Compound	System	Theory	Remark	O 1s binding energy shift without final-state effects, relative to the O average in the defect-free film [eV]	Initial-state ΔBE(O 1s) vs. the same atom without the defect [eV]
amorphous In-Zn oxide (In:Zn = 2:1)	O atom (bonded to 3 In; 2.77 Å from the defect) at an O vacancy with one H 2.7 Å away (charge -1; as H on metal; the missing O was bonded to 3 In and 1 Zn; the metals nearest to the vacant site are In at 1.5 Å, In at 2.1 Å, Zn at 2.2 Å, In at 2.4 Å and In at 3.7 Å)	r2SCAN	not checked against measurements; a learned potential made the glass; it may ionize in a larger cell; metals trap two of the electrons, and in HSE06 such forms are almost never as stable as charge +1; without the cell's charged background, about 0.2 eV higher per unit of positive charge; with the core hole its sign may differ	-0.16	0.14
amorphous gallium zinc oxide with an atomic Ga:Zn ratio of 5:1	O atom (bonded to 3 Ga; 2.52 Å from the defect) at an O vacancy with two H 2.7 and 4.2 Å away (charge +2; as one H on metal and a hydroxyl; the missing O was bonded to 3 Ga; the metals nearest to the vacant site are Ga at 2.0 Å, Ga at 2.1 Å, Ga at 2.4 Å, Ga at 2.8 Å and Ga at 3.4 Å)	r2SCAN	not checked against measurements; a learned potential made the glass; without the cell's charged background, about 0.2 eV higher per unit of positive charge; with the core hole its sign may differ	-0.17	0.34
amorphous form of Ga2O3	O atom (bonded to 3 Ga; 3.60 Å from the defect) at interstitial H (charge +1; as a hydroxyl; nearest metals Ga at 2.4 Å, Ga at 2.5 Å, Ga at 2.8 Å, Ga at 3.0 Å and Ga at 3.1 Å)	r2SCAN	not checked against measurements; a learned potential made the glass; includes a lasting rearrangement of the glass; without the cell's charged background, about 0.2 eV higher per unit of positive charge; with the core hole its sign may differ	-0.11	0.17
a-InGaZnO4 obtained at a quenching rate of 3 K ps⁻¹	O atom (bonded to 1 In and 2 Ga; 3.97 Å from the defect) at an O vacancy (charge +2; the missing O was bonded to 1 Ga and 2 Zn; nearest metals Zn at 2.1 Å, Ga at 2.1 Å, Zn at 2.9 Å, In at 2.9 Å and Ga at 3.1 Å)	r2SCAN	not checked against measurements; a learned potential made the glass; includes a lasting rearrangement of the glass; without the cell's charged background, about 0.2 eV higher per unit of positive charge; with the core hole its sign may differ	0.41	0.39
non-crystalline In–Ga–Zn oxide with [In]:[Ga]:[Zn] = 1:4:1	O atom (bonded to 1 In and 2 Ga; 2.91 Å from the defect) at an O vacancy holding one H (charge +1; as H on metal; the missing O was bonded to 1 In, 2 Ga and 1 Zn; nearest metals Ga at 1.8 Å, In at 2.3 Å, Ga at 2.8 Å, Zn at 2.9 Å and Zn at 3.2 Å)	r2SCAN	not checked against measurements; a learned potential made the glass; without the cell's charged background, about 0.2 eV higher per unit of positive charge; with the core hole its sign may differ	0.31	0.39
non-crystalline In–Ga–Zn oxide with [In]:[Ga]:[Zn] = 2:1:2	O atom (bonded to 1 In and 2 Zn; 3.90 Å from the defect) at interstitial H (charge -1; as a hydroxyl; nearest metals Zn at 2.3 Å, Zn at 2.4 Å, In at 2.4 Å, Zn at 2.5 Å and Ga at 3.3 Å)	r2SCAN	not checked against measurements; a learned potential made the glass; it may ionize in a larger cell; metals trap two of the electrons, and in HSE06 such forms are almost never as stable as charge +1; without the cell's charged background, about 0.2 eV higher per unit of positive charge; with the core hole its sign may differ	-0.33	-0.07
amorphous form of In2O3	O atom (bonded to 3 In; to 4 In without the defect; 3.16 Å from the defect) at interstitial H (charge +1; as a hydroxyl; nearest metals In at 2.6 Å, In at 2.7 Å, In at 2.7 Å, In at 2.9 Å and In at 2.9 Å)	r2SCAN	not checked against measurements; a learned potential made the glass; without the cell's charged background, about 0.2 eV higher per unit of positive charge; with the core hole its sign may differ	-0.02	0.13
amorphous indium gallium oxide with an atomic In:Ga ratio of 1:2	O atom (bonded to 2 In and 1 Ga; 2.33 Å from the defect) at an O vacancy (charge +2; the missing O was bonded to 2 In and 1 Ga; nearest metals Ga at 2.1 Å, In at 2.2 Å, In at 2.4 Å, Ga at 2.9 Å and Ga at 3.4 Å)	r2SCAN	not checked against measurements; a learned potential made the glass; without the cell's charged background, about 0.2 eV higher per unit of positive charge; with the core hole its sign may differ	-0.49	0.24
amorphous indium zinc oxide with an atomic In:Zn ratio of 1:3	O atom (bonded to 1 In and 3 Zn; 3.15 Å from the defect) at interstitial H (charge +1; as a hydroxyl; nearest metals Zn at 2.3 Å, Zn at 2.4 Å, In at 2.7 Å, Zn at 2.9 Å and Zn at 3.2 Å)	r2SCAN	not checked against measurements; a learned potential made the glass; includes a lasting rearrangement of the glass; without the cell's charged background, about 0.2 eV higher per unit of positive charge; with the core hole its sign may differ	0.33	0.05
amorphous indium gallium oxide with an atomic In:Ga ratio of 2:1	O atom (bonded to 2 In and 1 Ga; 3.02 Å from the defect) at an O vacancy (charge +2; the missing O was bonded to 3 In; nearest metals In at 2.3 Å, In at 2.6 Å, Ga at 2.9 Å, In at 3.3 Å and Ga at 3.4 Å)	r2SCAN	not checked against measurements; a learned potential made the glass; without the cell's charged background, about 0.2 eV higher per unit of positive charge; with the core hole its sign may differ	0.16	0.09
amorphous In-Ga-Zn oxide (In:Ga:Zn = 10:1:1)	O atom (bonded to 3 In; 3.99 Å from the defect) at interstitial H (charge +1; as a hydroxyl; nearest metals In at 2.5 Å, In at 2.6 Å, In at 2.6 Å, In at 2.8 Å and In at 3.1 Å)	r2SCAN	not checked against measurements; a learned potential made the glass; includes a lasting rearrangement of the glass; without the cell's charged background, about 0.2 eV higher per unit of positive charge; with the core hole its sign may differ	-0.36	0.15
amorphous indium zinc oxide with an atomic In:Zn ratio of 1:5	O atom (bonded to 2 In and 3 Zn; 3.66 Å from the defect) at interstitial H (charge -1; as a hydroxyl; nearest metals Zn at 2.5 Å, Zn at 2.5 Å, Zn at 2.6 Å, Zn at 2.7 Å and In at 2.9 Å)	r2SCAN	not checked against measurements; a learned potential made the glass; it may ionize in a larger cell; metals trap two of the electrons, and in HSE06 such forms are almost never as stable as charge +1; includes a lasting rearrangement of the glass; without the cell's charged background, about 0.2 eV higher per unit of positive charge; with the core hole its sign may differ	0.02	-0.01
amorphous indium zinc oxide with an atomic In:Zn ratio of 5:1	O atom (bonded to 4 In; 3.42 Å from the defect) at interstitial H (charge -1; as H on metal; nearest metals In at 1.8 Å, In at 2.1 Å, In at 2.8 Å, In at 3.1 Å and In at 3.2 Å)	r2SCAN	not checked against measurements; a learned potential made the glass; usually not the lowest form at this charge; without the cell's charged background, about 0.2 eV higher per unit of positive charge; with the core hole its sign may differ	-0.24	-0.02
non-crystalline In–Ga–Zn oxide with [In]:[Ga]:[Zn] = 3:1:2	O atom (bonded to 3 In and 1 Zn; 3.85 Å from the defect) at an O vacancy holding one H (charge -1; as H on metal; the missing O was bonded to 3 In and 1 Ga; nearest metals In at 2.0 Å, Ga at 2.1 Å, In at 2.2 Å, In at 2.2 Å and Zn at 3.3 Å)	r2SCAN	not checked against measurements; a learned potential made the glass; it may ionize in a larger cell; metals trap two of the electrons, and in HSE06 such forms are almost never as stable as charge +1; without the cell's charged background, about 0.2 eV higher per unit of positive charge; with the core hole its sign may differ	-0.52	-0.32
non-crystalline In–Ga–Zn oxide with [In]:[Ga]:[Zn] = 2:3:1	O atom (bonded to 1 In and 2 Ga; 2.72 Å from the defect) at an O vacancy holding two H (charge +2; as one H on metal and a hydroxyl; the missing O was bonded to 2 In and 2 Ga; nearest metals Ga at 1.9 Å, Ga at 2.4 Å, In at 2.5 Å, In at 3.0 Å and In at 3.4 Å)	r2SCAN	not checked against measurements; a learned potential made the glass; without the cell's charged background, about 0.2 eV higher per unit of positive charge; with the core hole its sign may differ	0.13	0.23
non-crystalline In–Ga–Zn oxide with [In]:[Ga]:[Zn] = 1:3:2	O atom (bonded to 2 Ga and 1 Zn; 3.49 Å from the defect) at an O vacancy holding two H (charge +2; as one H on metal and a hydroxyl; the missing O was bonded to 2 Ga and 2 Zn; nearest metals Zn at 1.5 Å, Ga at 1.9 Å, Zn at 2.2 Å, Ga at 2.3 Å and Ga at 3.3 Å)	r2SCAN	not checked against measurements; a learned potential made the glass; without the cell's charged background, about 0.2 eV higher per unit of positive charge; with the core hole its sign may differ	0.76	-0.09